| crystal | symmetry | case | functional | result |
|---|---|---|---|---|
| Ta2Nb2AsP3 | Pmm2 | Si substituting for P (next to 6 Nb), 16.7% Si | r2SCAN | unit-cell edge length a 3.379 Å; unit-cell parameter b 3.365 Å; lattice parameter c 11.51 Å; mean dopant–neighbour distance over the 6 closest atoms 2.568 Å; ΔV/V (per-atom volumes) 0.770 % |
| InAl₂P₃ | P3m1 | In-site Pb (Pb(In)), under -2.4% of biaxial strain in the (0001) plane ({111} on the underlying cubic axes), 1 in 4 | PBEsol | unit-cell edge length a 3.866 Å; lattice parameter c 9.987 Å; mean dopant–neighbour distance over the 4 closest atoms 2.621 Å; ΔV/V (per-atom volumes) 1.339 % |